Computed values

Task: estimate the PBEsol result for the (001) Hf₈Al surface (space group #139) (film 6.4 angstroms in thickness).
Answer: electronic DOS in a window of about ±0.2 eV centered on the Fermi energy 1.138 states/eV per atom

Q: What does r²SCAN give for Nb_Ta in HfTaFe₄ (space group #216) (x_Nb = 25%)?
A: The a-axis lattice constant is 6.938 angstrom, the mean dopant–neighbour distance over the 16 closest atoms is 2.912 angstrom and the relative change in volume per atom is 0.002 %.

Task: estimate the SOGGA result for La₄FeCo₃Sn₄N₄ (space group #121).
Answer: electronic DOS in a window of about ±0.4 eV centered on the Fermi energy 0.669 states/eV per atom, spin polarization around the Fermi energy -32.13 % and max. atomic spin moment m_s 2.240 Bohr magnetons

Task: estimate the r²SCAN result for the (110) surface of Rh5Zn4Si (space group P4/mmm) (6.2 Å film).
Answer: specific surface energy 1.9 J/m^2

Q: What does PBEsol+DMFT give for Fe substituting for Co in LaCoIn5 (space group P4/mmm) (1 in 4)?
A: The largest long-lived d-shell local moment in the paramagnetic state is 1.330 Bohr magnetons and the highest instantaneous on-site magnetic moment of the d electrons is 2.136 Bohr magnetons.

Task: estimate the PBEsol result for V_Zr[0] (site 1 of 2) in Hf₃Zr₂N₅ (space group #8) (30-atom simulation cell).
Answer: electronic DOS in a window of about ±0.4 eV centered on the Fermi energy 0.314 states/eV per atom

Q: What does optPBE-vdW give for the (100) BaYb₂NiO₅ surface (space group #71) (film 7.4 angstroms in thickness) (remark: doubtful: it includes the strain energy of another functional's geometry)?
A: The specific surface energy is 1.2 J/m^2.

Task: estimate the r²SCAN result for Oᵢ[0] in CoPdAs₆ (space group #12) (32-atom simulation cell) (remark: doubtful).
Answer: electronic DOS in a window of about ±0.4 eV centered on the Fermi energy 0.361 states/eV per atom

Q: What does HSE06 give for the (100) SrTe₂ surface (space group #140) (film 13.8 angstroms in thickness)?
A: The computed energy gap is 1.5 eV.

Q: What does r²SCAN+D3(BJ) give for Sn_Ni in O1-NiO₂ (space group #164) (site fraction 1/9) (remark: doubtful)?
A: The lattice parameter c is 4.465 angstrom.

Task: estimate the HSE12 result for Zr substituting for Sc in ScNi4As2 (space group P42/mnm) (1 in 4).
Answer: electronic DOS in a window of about ±0.4 eV centered on the Fermi energy 0.442 states/eV per atom

Q: What does PBEsol give for Mg_Al in AlNbO₄ (space group #13) (site fraction 1/8) (remark: doubtful: the moment doesn't fit the electron count, so bands are partly filled on this k-mesh)?
A: The net μ_spin per cell is 0.568 Bohr magnetons and the max. atomic spin moment m_s is 0.027 Bohr magnetons.

Q: What does PBEsol give for the (100) surface of VW4Si3 (space group I4/mcm) (9.6 Å film)?
A: The electronic DOS in a window of about ±0.2 eV centered on the Fermi energy is 0.695 states/eV per atom.

Q: What does BEEF-vdW give for MgZn₃SeTe₃ (space group #8)?
A: The computed lowest direct bandgap is 1.065 eV.

Task: estimate the HISS result for the (100) MgHg₂Te₃ surface (space group #36) (film 20.6 angstroms in thickness).
Answer: computed lowest direct bandgap 1.799 eV

Q: What does r²SCAN give for a (10-10) film of Mn2Fe3Al4 (about 14 Å thick (on the ordered crystal's own axes))?
A: The net magnetization is 1.4 μB/atom.

Q: What does LDA give for the (110) Ba₃Pd₂Zn₄ surface (space group #12) (film 8.3 angstroms in thickness)?
A: The E_vac − E_F is 2.4 eV.

Task: estimate the LDA result for the (001) orthorhombic YInO₃ surface (film 5.5 angstroms in thickness) (remark: doubtful: it includes the strain energy of another functional's geometry).
Answer: specific surface energy 1.5 J/m^2

Task: estimate the vdW-DF-cx result for Pb₆S₂Te₃Se (space group #8) (remark: doubtful).
Answer: effective mass of electrons 0.13 m₀

Q: What does LDA give for I_Cl (site 1 of 2) in Na₂CdSnCl₆ (space group #146) (site fraction 1/24) (remark: doubtful: it includes the strain energy of another functional's geometry)?
A: The ΔE_sub is 0.8 eV.

Task: estimate the r²SCAN result for the (001) surface of HfNb2Mo8 (space group C2/m) (20.6 Å film).
Answer: ⟨d_NN⟩ 2.685 angstrom, z_max − z_min of the slab's atomic positions 19.68 angstrom and separation of the closest pair of atoms 2.481 angstrom

Q: What does PET-OMat-S (machine-learned potential) give for Rh6CrReAs8 (space group Cm)?
A: The formation energy is -0.4 eV per atom.

Task: estimate the HSE06 result for Sn substituting for C (site 3 of 3) in Ge3SiC4 (space group Cm) (1 in 16) (remark: doubtful: it includes the strain energy of another functional's geometry).
Answer: ΔE_sub 3.0 eV

Task: estimate the r²SCAN result for Caᵢ[0] in CaIn₂Bi (space group #123) (32-atom simulation cell).
Answer: largest atomic shift in the host crystal 0.625 angstrom